First-principles data

low-density a-InGaZnO4 (ρ = 4.75 g/cm³), O atom (bonded to 2 In and 1 Ga; 3.82 Å from the defect) at interstitial H (charge +1; as a hydroxyl; nearest metals In at 2.5 Å, In at 2.5 Å, Zn at 2.6 Å, In at 2.7 Å and In at 2.7 Å)
functional: HSE06 on r²SCAN geometries
remark: such values missed their lab check; a learned potential made the glass
¹⁷O C_Q: 4.75 MHz